According to DFT-HSE06, the (11-20) facet of 2H-YCuO2 (8.8 Å film) has an electron affinity (EA) of 1.38 eV.

According to DFT-HSE06, In2TiO5 in Cmcm has a cell parameter a of 3.882 angstrom, a unit-cell edge length b of 10.59 angstrom and a c of 10.30 angstrom.

According to DFT-PBEsol, the (11-20) surface of CaCu2S2 in P-3m1 (11.5 Å film) has an electron affinity (EA) of 2.76 eV.

At the DFT-r2SCAN level, neutral V(Te) (next to 2 Ti and 1 Zr) in a sheet of titanium zirconium molybdenum telluride (Ti2ZrMoTe8) (24-atom cell) (remark: not the ground state; doubtful) shows a work function Φ of 4.96 eV.

At the DFT-PBEsol level, PdGa intermetallic in P213, no. 198 shows a calculated energy band gap of 0.00 eV.

At the DFT-PBEsol level, the (110) facet of Rb2PdCl3I in Amm2, no. 38 (4.1 Å film) shows an electron affinity (EA) of 3.68 eV.

According to DFT-PBEsol, the (101) facet of WRh2 intermetallic in I41/amd, no. 141 (7.6 Å film) has a work function Φ of 4.65 eV.

At the DFT-HSE06 level, the (110) facet of Fe5Pt2PdNi2 intermetallic in Pmmm, no. 47 (6.4 Å film) (remark: doubtful: it includes the strain energy of another functional's geometry) shows an E_surf of 1.79 J/m^2.

At the r2SCAN+D3(BJ) level, the (110) facet of calcium gold tin nitride (Ca4AuSnN2) in Amm2, no. 38 (7.1 Å film) shows a N(E) within ~0.2 eV of EF of 0.438 states/eV per atom.

According to DFT-HSE06, a (001) film of SrPd5Bi2 (about 12 Å thick (on the ordered crystal's own axes), with Pb for the outermost Bi) has a calculated energy band gap of 0.00 eV.

According to SevenNet-l3i5 (machine-learned potential), CaIn2Ir4Sn4 intermetallic in I-42m, no. 121 has a formation enthalpy of -0.37 eV per atom.

At the DFT-PBEsol level, iridium aluminum fluoride (IrAlF6) in R-3, no. 148 shows a lowest zone-center optical phonon frequency (negative if imaginary) of 156.0 cm^-1.